Within r2SCAN+U, triclinic V₂OF₅ (P1, triclinic) (600 K) is found to have a lattice thermal conductivity within one 100 nm grain (a) of 2.8 W/(m K), a lattice thermal conductivity within one 100 nm grain (b) of 2.8 W/(m K) and a lattice thermal conductivity within one 100 nm grain (c) of 3.3 W/(m K).

Within r2SCAN+rVV10, Sr4SbNTe (Cmcm) (at 600 K) is found to have a lattice thermal conductivity within one 100 nm grain (a) of 1.0 W/(m K), a lattice thermal conductivity within one 100 nm grain (b) of 0.50 W/(m K) and a lattice thermal conductivity within one 100 nm grain (c) of 1.1 W/(m K).

tetragonal SnGeSi₂ (I4̄2d, tetragonal) (300 K) was studied in r²SCAN, where its lattice thermal conductivity within one 100 nm grain (a) equals 14 W/(m K), its lattice thermal conductivity within one 100 nm grain (b) equals 14 W/(m K) and its lattice thermal conductivity within one 100 nm grain (c) equals 12 W/(m K).

Ca3Ga2P4 (Pnnm) (at 600 K) was studied in r²SCAN, where its lattice thermal conductivity within one 100 nm grain (a) equals 0.98 W/(m K), its lattice thermal conductivity within one 100 nm grain (b) equals 1.2 W/(m K) and its lattice thermal conductivity within one 100 nm grain (c) equals 2.3 W/(m K).

Within r²SCAN, NaZnHSe (R-3m) (at 300 K) is found to have a lattice thermal conductivity within one 100 nm grain (a) of 1.9 W/(m K), a lattice thermal conductivity within one 100 nm grain (b) of 1.9 W/(m K) and a lattice thermal conductivity within one 100 nm grain (c) of 0.77 W/(m K).

hexagonal CrN₂ (chromium nitride) (P6̄m2, hexagonal) (600 K) was studied in r²SCAN, where its lattice thermal conductivity within one 100 nm grain (a) equals 44 W/(m K), its lattice thermal conductivity within one 100 nm grain (b) equals 44 W/(m K) and its lattice thermal conductivity within one 100 nm grain (c) equals 55 W/(m K).

monoclinic Ca₂BiGaO₆ (calcium bismuth gallium oxide) (P2₁/c, monoclinic) (600 K) was studied in r²SCAN, where its lattice thermal conductivity within one 100 nm grain (a) equals 1.9 W/(m K), its lattice thermal conductivity within one 100 nm grain (b) equals 2.0 W/(m K) and its lattice thermal conductivity within one 100 nm grain (c) equals 2.0 W/(m K).

tetragonal Ca₂Ge₇O₁₆ (P4̄b2, tetragonal) (600 K) was studied in r²SCAN, where its lattice thermal conductivity within one 100 nm grain (a) equals 1.2 W/(m K), its lattice thermal conductivity within one 100 nm grain (b) equals 1.2 W/(m K) and its lattice thermal conductivity within one 100 nm grain (c) equals 2.3 W/(m K).

orthorhombic Dy₂SnS₅ (dysprosium tin sulfide) (Pbam, orthorhombic) (600 K) was studied in r²SCAN, where its lattice thermal conductivity within one 100 nm grain (a) equals 1.1 W/(m K), its lattice thermal conductivity within one 100 nm grain (b) equals 1.4 W/(m K) and its lattice thermal conductivity within one 100 nm grain (c) equals 1.9 W/(m K).

orthorhombic Sr₂SiSe₄ (Ama2, orthorhombic) (300 K) was studied in r2SCAN+rVV10, where its lattice thermal conductivity within one 100 nm grain (a) equals 0.56 W/(m K), its lattice thermal conductivity within one 100 nm grain (b) equals 0.58 W/(m K) and its lattice thermal conductivity within one 100 nm grain (c) equals 0.62 W/(m K).

Within r2SCAN+rVV10, tetragonal CdIn₂SnAs₄ (cadmium indium tin arsenide) (I4̄2m, tetragonal) (600 K) is found to have a lattice thermal conductivity within one 100 nm grain (a) of 2.5 W/(m K), a lattice thermal conductivity within one 100 nm grain (b) of 2.5 W/(m K) and a lattice thermal conductivity within one 100 nm grain (c) of 2.4 W/(m K).

Within r²SCAN, monoclinic Sr₄GeN₄ (P2₁/c, monoclinic) (300 K) is found to have a lattice thermal conductivity within one 100 nm grain (a) of 1.8 W/(m K), a lattice thermal conductivity within one 100 nm grain (b) of 1.3 W/(m K) and a lattice thermal conductivity within one 100 nm grain (c) of 1.3 W/(m K).

Within r²SCAN, orthorhombic LaPO₄ (Cmcm, orthorhombic) (300 K) is found to have a lattice thermal conductivity within one 100 nm grain (a) of 5.2 W/(m K), a lattice thermal conductivity within one 100 nm grain (b) of 5.9 W/(m K) and a lattice thermal conductivity within one 100 nm grain (c) of 5.2 W/(m K).

Within r²SCAN, MgRh2IrO6 (R3) (at 600 K) is found to have a lattice thermal conductivity within one 100 nm grain (a) of 6.2 W/(m K), a lattice thermal conductivity within one 100 nm grain (b) of 6.2 W/(m K) and a lattice thermal conductivity within one 100 nm grain (c) of 5.8 W/(m K).

Within r2SCAN+U, orthorhombic GdFeO₃ (gadolinium iron oxide) (Pnma, orthorhombic) (600 K) is found to have a lattice thermal conductivity within one 100 nm grain (a) of 2.3 W/(m K), a lattice thermal conductivity within one 100 nm grain (b) of 2.5 W/(m K) and a lattice thermal conductivity within one 100 nm grain (c) of 2.4 W/(m K).

monoclinic Ga₄TiO₈ (gallium titanium oxide) (C2/m, monoclinic) (300 K) was studied in r²SCAN, where its lattice thermal conductivity within one 100 nm grain (a) equals 3.5 W/(m K), its lattice thermal conductivity within one 100 nm grain (b) equals 12 W/(m K) and its lattice thermal conductivity within one 100 nm grain (c) equals 4.5 W/(m K).

rhombohedral Ag₄SnP₁₀ (silver tin phosphide) (R3m, rhombohedral) (300 K) was studied in r²SCAN (remark: metallic, and in good metals electrons carry most of the heat; the lattice part leaves out scattering by electrons, so may be too high), where its lattice thermal conductivity within one 100 nm grain (a) equals 1.4 W/(m K), its lattice thermal conductivity within one 100 nm grain (b) equals 1.4 W/(m K) and its lattice thermal conductivity within one 100 nm grain (c) equals 1.6 W/(m K).

Within r²SCAN, Hf2RuPdSb2 (I-42d) (at 300 K) is found to have a lattice thermal conductivity within one 100 nm grain (a) of 6.8 W/(m K), a lattice thermal conductivity within one 100 nm grain (b) of 6.8 W/(m K) and a lattice thermal conductivity within one 100 nm grain (c) of 6.5 W/(m K).

Within r²SCAN, Ca4N2S (Cmcm) (at 300 K) is found to have a lattice thermal conductivity within one 100 nm grain (a) of 4.7 W/(m K), a lattice thermal conductivity within one 100 nm grain (b) of 2.6 W/(m K) and a lattice thermal conductivity within one 100 nm grain (c) of 2.8 W/(m K).

Within r²SCAN, CuZn2GaS4 (I-42m) (at 300 K) is found to have a lattice thermal conductivity within one 100 nm grain (a) of 5.3 W/(m K), a lattice thermal conductivity within one 100 nm grain (b) of 5.3 W/(m K) and a lattice thermal conductivity within one 100 nm grain (c) of 5.5 W/(m K).

Within r2SCAN+U+rVV10, monoclinic CsTi₂Cl₇ (cesium titanium chloride) (P2₁/m, monoclinic) (600 K) is found to have a lattice thermal conductivity within one 100 nm grain (a) of 0.27 W/(m K), a lattice thermal conductivity within one 100 nm grain (b) of 0.76 W/(m K) and a lattice thermal conductivity within one 100 nm grain (c) of 0.35 W/(m K).

Within r²SCAN, rhombohedral Li₁₆Ta₂ON₈ (R3̄, rhombohedral) (300 K) is found to have a lattice thermal conductivity within one 100 nm grain (a) of 3.6 W/(m K), a lattice thermal conductivity within one 100 nm grain (b) of 3.6 W/(m K) and a lattice thermal conductivity within one 100 nm grain (c) of 3.4 W/(m K).

Within r2SCAN+rVV10, monoclinic Sn₂TeSe₃ (Pm, monoclinic) (300 K) is found to have a lattice thermal conductivity within one 100 nm grain (a) of 0.51 W/(m K), a lattice thermal conductivity within one 100 nm grain (b) of 4.1 W/(m K) and a lattice thermal conductivity within one 100 nm grain (c) of 4.0 W/(m K).

Within r2SCAN+U, rhombohedral FeAuF₆ (iron gold fluoride) (R3̄, rhombohedral) (300 K) is found to have a lattice thermal conductivity within one 100 nm grain (a) of 4.0 W/(m K), a lattice thermal conductivity within one 100 nm grain (b) of 4.0 W/(m K) and a lattice thermal conductivity within one 100 nm grain (c) of 5.6 W/(m K).